Computed values

With r2SCAN meta-GGA, we obtain for an interstitial O2 molecule in amorphous In-Zn oxide (In:Zn = 2:1) (mean over sites beside voids) (remark: a learned potential made the glass; not checked against measurements, and a related check on crystals missed) an effective electron–electron correlation energy U of 0.22 eV. With optB88-vdW//rev-vdW-DF2, we obtain for the reaction Ru(CH2CHCH2)2(cod)* → Ru(CH2CHCH2)(CH2CHCH)(cod)* + H* on Ru(0001) precovered with 1.9 CH2CHCH2 per nm² (1.59 nm² cell, cod: 1,5-cyclooctadiene) (remark: the same calculation in rev-vdW-DF2 missed its lab check on clean surfaces' barriers; any barrier to entering the layer is left out) an ETS relative to the gas-phase reactant of -1.10 eV. With r2SCAN+rVV10, we obtain for one He atom in SiOₓ glass (x = 1.75, simulated as Si₄₀O₇₀) (at one cell's bottleneck, in a ring of 10 Si and 9 O atoms, centred 2.19 Å from the nearest atom of the undisturbed glass, closest contact He to O 2.36 Å) (remark: not checked against measurements; the glass is a bond-switching model) an ETS − E_gas for permeation (TS: highest point of the easiest path through the glass, gas: free-gas reference state) of 0.25 eV, an ETS − E_min for diffusion (TS: highest point of the easiest path through the glass, min: lowest-energy site) of 0.30 eV and a zero-point energy correction to the permeation barrier of 0.04 eV. Calculations on the band of the rock of NH2 bonded to Si (5 modes per cell) at the reacting site before the step N-H* + Hf(NMe2)4 → N-Hf(NMe2)3* + HNMe2 on β-Si₃N₄(0001) with 6.0 NH₂/nm² and 6.0 NH/nm² (cell area 1.5 nm²) with DFT (PBEsol) (remark: not checked against measurements) yield an infrared intensity per cell for polarization perpendicular to the surface of 3.8 km/mol. Calculations on a free-standing (001) slab, 1.11 nm thick, of Al₃Hf [I4/mmm, #139] (tI8 D0₂₂ lattice, 5 layers thick, both surfaces Al-terminated, at 300 K, conduction along [110]) with PBEsol + non-self-consistent spin-orbit coupling on rescaled r2SCAN geometries (remark: not checked against measurements) yield a ballistic Landauer conductance per width of 6.50 G₀/nm, a specific ballistic conductance Gb/A of 0.456 ×10¹⁵ S/m², a specific ballistic conductance (G/A) divided by its bulk value of 0.999 and a (σ/τ)/(σ/τ)_bulk at equal constant τ of 0.674. Calculations on the band of the antisymmetric C-H stretch of CH2 bonded to C and Si (mixed with the antisymmetric C-H stretch of CH3 bonded to C; one mode per cell) at the reacting site after the step O-H* + Si(nPr)Cl3 → O-Si(nPr)Cl2* + HCl on hydroxyl-terminated α-Al₂O₃(0001) (15.3 μ-OH/nm²) (cell area 1.4 nm²) with DFT (PBEsol) (remark: the product may have lower forms) yield a mean bond length ⟨r⟩ of the stretching bonds of 1.104 angstrom. With PBEsol ΔSCF on r2SCAN+rVV10 geometries, we obtain for a Si atom (bonded to 2 H and 2 N, and to 4 Mo of the surface) of intact adsorbed SiH2(NHtBu)2 on Mo(110) (clean surface) (surface coverage 0.65 nm⁻²) (remark: its lab check passed, but had no case like this; at best metastable, as a reacted form is lower) a Si 2p3/2 core-level binding energy (CLBE, Fermi-level reference, aligned to one measured peak) of 100.78 eV. Calculations on a C atom (bonded to 1 H at 1.09 Å and 3 Si at 1.98 to 2.02 Å; 4.5 Å from the defect's centre; 0.5 Å into the amorphous SiO2 from the interface at the Si face (0001) of 4H-SiC) at an O vacancy with added 2 H (charge 0; 1.3 Å into the amorphous SiO2 from the interface at the Si face (0001) of 4H-SiC) in a stack of nitrided SiO₂ on the (0001) and (000-1) faces of 4H-SiC with HSE06 ΔSCF (remark: atoms' shifts narrowly missed their lab check; one small model of the interface; includes this model's interface dipole) yield a C 1s binding energy shift with respect to the average in the interior of defect-free 4H-SiC of 0.49 eV.